With r2SCAN meta-GGA, we obtain for the (100) surface of ScNi2P2 in I4/mmm (7.4 Å film) an average nearest-neighbor distance ⟨dNN⟩ of 2.277 Å, a film thickness (nucleus to nucleus) of 5.878 Å and a shortest interatomic contact of 2.151 Å.

Calculations on the (10-10) CoPt2 surface in #189 (18.9 Å film) with DFT (PBEsol) yield an average nearest-neighbor distance ⟨dNN⟩ of 2.576 Å, a film thickness (nucleus to nucleus) of 17.09 Å and a shortest interatomic contact of 2.516 Å.

Calculations on the (11-20) Mn3Fe2Co2 surface in #160 (4.8 Å film) with DFT (PBEsol) (remark: doubtful) yield an average nearest-neighbor distance ⟨dNN⟩ of 2.346 Å, a film thickness (nucleus to nucleus) of 3.904 Å and a shortest interatomic contact of 2.317 Å.

Calculations on a two-dimensional structure of ordered PtSe1.5Te0.5 in #6 (1 layer) with r2SCAN+D3(BJ) yield an average nearest-neighbor distance ⟨dNN⟩ of 2.533 Å, a height difference Δz between the highest and lowest atoms of 2.965 Å, an a-axis lattice constant of 3.756 Å and a unit-cell parameter b of 13.00 Å.

Calculations on the (001) face of Sc2Se3 (scandium sesquiselenide) in #70 (5.7 Å film) with HSE06 hybrid DFT yield an average nearest-neighbor distance ⟨dNN⟩ of 2.601 Å, a film thickness (nucleus to nucleus) of 3.839 Å and a shortest interatomic contact of 2.559 Å.

With r2SCAN meta-GGA, we obtain for the (100) CaCoNiSi2 surface in #119 (5.8 Å film) an average nearest-neighbor distance ⟨dNN⟩ of 2.375 Å, a film thickness (nucleus to nucleus) of 4.172 Å and a shortest interatomic contact of 2.180 Å.

Calculations on the (100) RuPS surface in #14 (16.0 Å film) with HSE06 hybrid DFT yield an average nearest-neighbor distance ⟨dNN⟩ of 2.220 Å, a film thickness (nucleus to nucleus) of 14.00 Å and a shortest interatomic contact of 2.178 Å.

Calculations on the (100) surface of Cu2GeS2Te in Imm2 (3.9 Å film) with r2SCAN meta-GGA yield an average nearest-neighbor distance ⟨dNN⟩ of 2.246 Å, a film thickness (nucleus to nucleus) of 2.826 Å and a shortest interatomic contact of 2.183 Å.

With HSE06 hybrid DFT, we obtain for the (100) LiCaBi surface in #62 (11.5 Å film) an average nearest-neighbor distance ⟨dNN⟩ of 2.895 Å, a film thickness (nucleus to nucleus) of 13.47 Å and a shortest interatomic contact of 2.676 Å.

Calculations on the (001) face of FeTi2O5 (ferrous dititanate) in #63 (10.0 Å film) with HSE06 hybrid DFT yield an average nearest-neighbor distance ⟨dNN⟩ of 1.835 Å, a film thickness (nucleus to nucleus) of 9.079 Å and a shortest interatomic contact of 1.678 Å.

Calculations on the (100) surface of Ti2RhSi2 in C2/m (8.6 Å film) with r2SCAN meta-GGA yield an average nearest-neighbor distance ⟨dNN⟩ of 2.455 Å, a film thickness (nucleus to nucleus) of 7.784 Å and a shortest interatomic contact of 2.331 Å.

Calculations on the (10-10) YbCuBi surface in #186 (11.9 Å film) with r2SCAN meta-GGA yield an average nearest-neighbor distance ⟨dNN⟩ of 2.777 Å, a film thickness (nucleus to nucleus) of 10.90 Å and a shortest interatomic contact of 2.646 Å.

With DFT (PBEsol), we obtain for the (11-20) ordered Cd0.8Zn0.2O surface in #160 (3.5 Å film) an average nearest-neighbor distance ⟨dNN⟩ of 2.017 Å, a film thickness (nucleus to nucleus) of 1.979 Å and a shortest interatomic contact of 1.807 Å.

With r2SCAN meta-GGA, we obtain for the (110) Sc5Ir4Ga surface in #123 (6.8 Å film) an average nearest-neighbor distance ⟨dNN⟩ of 2.728 Å, a film thickness (nucleus to nucleus) of 4.730 Å and a shortest interatomic contact of 2.615 Å.

Calculations on the (10-10) surface of ZrOsAs in P-62m (17.0 Å film) with r2SCAN meta-GGA yield an average nearest-neighbor distance ⟨dNN⟩ of 2.575 Å, a film thickness (nucleus to nucleus) of 15.68 Å and a shortest interatomic contact of 2.455 Å.

Calculations on the (001) CrB-type yttrium monosilicide surface in #63 (17.1 Å film) with r2SCAN meta-GGA yield an average nearest-neighbor distance ⟨dNN⟩ of 2.706 Å, a film thickness (nucleus to nucleus) of 15.47 Å and a shortest interatomic contact of 2.404 Å.